Q: What does SevenNet-l3i5 (machine-learned potential) give for VTaMoRu (P4mm, no. 99) (remark: without LO-TO splitting)?
A: The highest optical phonon frequency at Γ is 242 1/cm.